## hexagonal Y₃MnAl₃Si₂ [P-62m], scandium replacing yttrium (Sc(Y)), substituted fraction x = 1/9
rVV10 results
remark: not the ground state; doubtful: it includes the strain energy of another functional's geometry
substitution energy E_sub: 0.1 eV

## rock-salt ScS [Fm-3m], As substituting for Sc, 1 in 16
HSE06 results
DOS within ~0.4 eV of E_F: 0.510 states/eV per atom

## orthorhombic Mn₂ZrWO₈(010) surface [Cmmm], 3.5 Å thick layer
r2SCAN results
remark: not the ground state
surface energy σ: 0.5 J m⁻²

## NiAs-type TiSe, manganese replacing titanium (Mn(Ti)), substituted fraction x = 1/18
PBEsol results
remark: doubtful: it relaxed to a cell whose proportions differ from the given one's by over 8%
DOS within ~0.4 eV of E_F: 0.641 states/eV per atom
spin polarisation near the Fermi level: 0.73 %
net spin magnetization integrated over the cell: 3.043 μB
max. atomic spin moment m_s: 3.404 μB

## AgAlS2 [P3m1], Ge substituting for Al, 11.1% Ge
r2SCAN results
computed largest energy gap near the Fermi level: 0.992 eV
computed electronic gap between occupied and empty levels: 0.000 eV
observed: undoped AgAlS2 (chalcopyrite, I-42d): band gap = 3.13 eV

## TlSe-type InGaSe₂ [I4/mcm], neutral gallium vacancy (V(Ga)), 32-atom supercell
r2SCAN results
DOS within ~0.4 eV of E_F: 0.386 states/eV per atom

## tetragonal Ca₂TeF₂ [I4/mmm], antimony replacing tellurium (Sb(Te)), substituted fraction x = 1/5
HSE06 results
computed largest energy gap near the Fermi level: 1.663 eV
computed electronic gap between occupied and empty levels: 0.000 eV

## orthorhombic TaFeGe(010) surface [Pnma], 7.6 Å thick layer
r2SCAN results
computed band gap E_g: 0.0 eV

## TiRhGe, thin (11-20)-oriented layer, around 9 Å in thickness, indices relative to the ordered structure's axes
PBEsol results
work function φ: 4.5 eV

## tetragonal La₂Rh₂Pd(100) surface [P4/mbm], 7.4 Å thick layer
PBEsol results
work function φ: 2.9 eV

## V7Ru [Im-3m], neutral V vacancy (next to 8 V), 32-atom cell, Ru-rich
r2SCAN+SOC results
remark: doubtful: it includes the strain energy of another functional's geometry
defect formation enthalpy ΔH_f: 2.4 eV

## orthorhombic Ca₂Pt₃PdSi₄ [C222], neutral palladium-on-platinum antisite defect (Pd(Pt)) (4-fold site), pure-element reservoirs, 30-atom supercell
PBEsol results
defect formation enthalpy ΔH_f: 0.4 eV

## orthorhombic HfWSi [Pnma], neutral silicon vacancy (V(Si)), pure-element reservoirs, 24-atom supercell
rev-vdW-DF2 results
remark: doubtful: it includes the strain energy of another functional's geometry
defect formation enthalpy ΔH_f: 3.7 eV

## monoclinic Ti₅TaN₆ [C2/m], neutral helium interstitial (Heᵢ), 36-atom supercell
r2SCAN+SOC results
DOS within ~0.4 eV of E_F: 0.411 states/eV per atom

## orthorhombic BaZn₂Al₅(100) surface [Immm], 6.3 Å thick layer
PBEsol results
remark: doubtful
DOS within ~0.2 eV of E_F: 0.425 states/eV per atom

## tetragonal ScHfIr₂(100) surface [I4/mmm], 8.8 Å thick layer
r2SCAN+D3(BJ) results
remark: doubtful
DOS within ~0.2 eV of E_F: 0.582 states/eV per atom

## trigonal NiSe₂ [P-3m1]
r2SCAN+D3(BJ) results
length of lattice vector a: 3.541 Å
cell parameter along the c axis: 4.954 Å
crystal density: 6.689 g/cm^3
average nearest-neighbour interatomic distance: 2.380 Å
average interlayer spacing: 4.954 Å
observed: NiSe2 (Pa-3): density = 6.7948 g/cm³ (300 K)

## tetragonal Ir₃InAl₂(110) surface [P4/mmm], 6.3 Å thick layer
WC results
computed band gap E_g: 0.0 eV

## cubic HfPtCuIn [F-43m], neutral hafnium vacancy (V(Hf)), 32-atom supercell
r2SCAN results
DOS within ~0.4 eV of E_F: 0.395 states/eV per atom

## monoclinic Mn₃Pd₇ [C2/m]
PBEsol results
remark: not the ground state
volume: 14 Å^3/atom

## YAuSi [P-6m2], neutral Si-on-Au antisite, 36-atom cell
MS1 results
DOS within ~0.4 eV of E_F: 0.466 states/eV per atom

## monoclinic CuSn₂Sb₃ [Cc], gallium replacing tin (Ga(Sn)) (site 2 of 2), substituted fraction x = 1/12
HSE06 results
substitution energy E_sub: -0.2 eV

## monoclinic Nb₂VCN₂ [Pm], phosphorus replacing carbon (P(C)) (site 1 of 2), substituted fraction x = 1/4
PBEsol results
substitution energy E_sub: 0.4 eV

## trigonal Ba₃ScTa₂O₉ [P-3m1], neutral oxygen interstitial (Oᵢ), pure-element reservoirs, 30-atom supercell
WC results
remark: doubtful: it includes the strain energy of another functional's geometry
defect formation enthalpy ΔH_f: -1.0 eV

## hexagonal CdO(0001) surface [P6₃/mmc], 11.8 Å thick layer
HSE12 results
computed band gap E_g: 1.9 eV
observed: bulk CdO (phase not stated): band gap = 0.84 eV (100 K, indirect, thermoreflectance)

## hexagonal TiVInC(11-20) surface [P6₃mc], 4.6 Å thick layer
r2SCAN results
surface energy σ: 2.2 J m⁻²

## tetragonal Zr₂BiO₂ [I4/mmm], neutral zirconium-on-bismuth antisite defect (Zr(Bi)), 25-atom supercell
r2SCAN results
remark: doubtful: the result may have an error that comes from the set-up or the analysis
mean outward relaxation of the nearest neighbours around the defect: 0.000 Å

## cubic HfSeTe(100) surface [F-43m], 9.7 Å thick layer
PBEsol results
remark: doubtful: the cell's symmetry or starting geometry may have kept it from a lower structure
surface energy σ: 0.8 J m⁻²

## orthorhombic YNiIn₂(001) surface [Cmcm], 14.5 Å thick layer
PET-OMat-S (machine-learned potential) results
surface energy σ: 1.1 J m⁻²

## orthorhombic Ag₂In₄AsPTe₄ [C222]
r2SCAN results
Debye temperature Θ_D from the average sound velocity: 187.0 K

## monoclinic Sc₂Cr₂CSi₂ [C2/m]
r2SCAN results
DOS within ~0.2 eV of E_F: 0.331 states/eV per atom

## orthorhombic Rh₂Si(100) surface [Pnma], 10.7 Å thick layer
HSE06 results
computed band gap E_g: 0.0 eV